Calculated properties

Compound & Space group & System & Functional & Remark & Result \\
\hline
gaseous SiEt2Cl⁺ & - & singlet, cation of: chlorodiethylsilicon & ωB97X-D3(BJ) & - & Si-C distance (center to ligand) 1.825 Å; Si-Cl distance 1.972 Å; C-Si-C angle 124 degrees; C-Si-Cl angle 118 degrees \\
a-InGaZnO (In:Ga:Zn = 1:3:2) & - & In atom (bonded to 5 O at 2.07 to 2.23 Å), quenched structure 7, no defects & r2SCAN meta-GGA & such values missed their lab check, which had only other elements; a learned potential made the glass & quadrupole coupling C_Q of ¹¹⁵In -223 MHz; field-gradient asymmetry η 0.32 \\
low-density amorphous InGaZnO4 (5.24 g/cm³) & - & O atom (bonded to 3 In; 3.85 Å from the defect) at interstitial H (charge +1; as a hydroxyl; nearest metals In at 2.8 Å, Zn at 2.9 Å, In at 3.0 Å, Zn at 3.0 Å and In at 3.1 Å) & r2SCAN meta-GGA & not checked against measurements; a learned potential made the glass; includes a lasting rearrangement of the glass; without the cell's charged background, about 0.2 eV higher per unit of positive charge; with the core hole its sign may differ & initial-state O 1s binding-energy shift (relative to its element's mean in the defect-free film) -0.25 eV; initial-state O 1s binding-energy shift (relative to the same atom without the defect) -0.18 eV \\
4H-silicon carbide & - & defect pair of interstitial N and C-site F, 4H polytype, charge +1, spin 1/2, on the hexagonal site of C, about Cs symmetry, nucleus: C with 4 Si at 1.87 to 1.90 Å, 2.53 Å from the atom with the most spin & r²SCAN on HSE06 geometries & a lower, rearranged state exists & net spin on the atom (in its Voronoi cell) 0.090 electrons \\
SO2 adsorbed on a free monolayer of MoS2 & - & coverage 0.72 per nm², intact & HSE06-D3//r²SCAN+rVV10 & not checked against measurements & adsorption energy (negative if bound) -0.33 eV \\
a-InGaZnO (In:Ga:Zn = 4:2:3) & - & O atom (bonded to 2 In and 1 Ga at 1.83 to 2.18 Å), quenched structure 5, no defects & LAK on r²SCAN geometries & such values missed their lab check; a learned potential made the glass & quadrupole coupling C_Q of ¹⁷O 4.07 MHz \\
Ir80Al20 in the amorphous state & - & quenched from the melt, no thermal motion & LDA + Kubo-Greenwood on PBEsol geometries & the same calculation in r2SCAN missed its lab check on glasses; a learned potential made the glass & residual resistivity 117 μΩ cm \\
gas-phase reaction [Cu(triaz)]2 → 2 Cu(triaz) & - & triaz: 1,3-diisopropyltriazenido & a collision-limit estimate on r²SCAN-D4//PBE0-D3(BJ) & not checked against measurements; the functionals disagree widely & log10 of an upper bound on the high-pressure rate constant in s⁻¹ (200 °C) -29.8; log10 of an upper bound on the high-pressure rate constant in s⁻¹ (300 °C) -20.9; log10 of an upper bound on the high-pressure rate constant in s⁻¹ (400 °C) -14.6 \\
WSi2 (tungsten disilicide) & I4/mmm & unsupported nanowire of diameter 1.65 nm with its axis along [110], made, 72-atom W24Si48 repeat unit & RPBE on rescaled r²SCAN geometries & functionals differ widely on its moments; its moments gain little, and may vanish with more k-points & density of states at the Fermi level 0.499 states/(eV atom) \\
F_i defect in amorphous In-Zn oxide, cation ratio In:Zn = 1:3 & - & Q = -1, fluoride ion, CN = 3, r(Zn–F) = 2.03/2.09/2.26 Å & r2SCAN meta-GGA & a learned potential made the glass & highest harmonic wavenumber of the defect's atoms, with the host held 354 cm-1; Bader charge of that F -0.81 e \\
Rh(CO)(NO)⁺ → NO⁺ + Rh(CO) (gas phase) & - & - & ωB97M-V//ωB97X-D3(BJ) & not checked against measurements; unsure, as CCSD(T) disagrees; the double hybrid and the other functionals disagree & dissociation energy at 0 K 3.01 eV \\
amorphous SiO2 with 4.1×10¹⁴ OH/cm² & - & reaction O-H* + TiCl4 → O-TiCl3* + HCl at a full inhibitor layer of acetic acid (bound by AcOH + OH* → C2H3O2* + H2O; 3.4 per nm²), less one molecule per cell,, surface cell area 1.45 nm², p = 10 Pa & transition-state theory on ωB97M-V//r²SCAN+rVV10 & not checked against measurements; one patch of a glass that a learned potential made; the slab has a lower form; with estimated vibrations & Arrhenius activation energy of the reaction from the adsorbed state (250 °C) 1.04 eV; log10 of the rate constant of the reaction from the adsorbed state in s⁻¹ (250 °C) 3.0; log10 of the reverse rate constant in s⁻¹ (250 °C) 5.3; Arrhenius activation energy of desorption of the gaseous product (250 °C) 0.37 eV; log10 of the rate constant of desorption of the gaseous product in s⁻¹ (250 °C) 11.6; log10 of the reaction probability per collision (250 °C) -5.3 \\